antipolar o-Hf$_{0.5}$Zr$_{0.5}$O$_2$ (100) film (Pbca, freestanding, 5 cation layers thick), indexed on a 10.0 × 5.2 × 5.1 Å cell, Hf and Zr in alternate planes, bare by r²SCAN+rVV10 (remark: not checked against measurements) -> mean bond length in cation layer 1 (counted from the face with the higher vacuum level) 2.054 Å, mean bond length in cation layer 2 (counted from the face with the higher vacuum level) 2.152 Å, mean bond length in cation layer 3 (counted from the face with the higher vacuum level) 2.142 Å, mean bond length in cation layer 4 (counted from the face with the higher vacuum level) 2.138 Å, mean bond length in cation layer 5 (counted from the face with the higher vacuum level) 2.080 Å
a free-standing (111) film of 5 cation layers cut from non-polar orthorhombic (Pbcn) ZrO2, indexed on a 5.0 × 5.6 × 5.2 Å cell, with 2 × (O replaced by 2 F) on each face per 48 Å² cell by r²SCAN+rVV10 (remark: not checked against measurements; the Pbcn crystal isn't quite a minimum) -> mean bond length in cation layer 1 (counted from the surface, mean of both faces) 2.058 Å, mean bond length in cation layer 2 (counted from the surface, mean of both faces) 2.097 Å, mean bond length in cation layer 3 (counted from the surface, mean of both faces) 2.096 Å
free-standing slab model of the anatase (I41/amd) TiO$_2$ (110) surface containing 4 cation layers, bare by r²SCAN+rVV10 (remark: not checked against measurements) -> mean bond length in cation layer 1 (counted from the surface, mean of both faces) 1.808 Å, mean bond length in cation layer 2 (counted from the surface, mean of both faces) 1.943 Å
antipolar o-HfO$_2$ (201) film (Pbca, freestanding, 7 cation layers thick), indexed on a 10.0 × 5.2 × 5.0 Å cell, bare by r²SCAN+rVV10 (remark: not checked against measurements) -> mean bond length in cation layer 1 (counted from the surface, mean of both faces) 2.047 Å, mean bond length in cation layer 2 (counted from the surface, mean of both faces) 2.131 Å, mean bond length in cation layer 3 (counted from the surface, mean of both faces) 2.148 Å, mean bond length in cation layer 4 (counted from the surface, mean of both faces) 2.142 Å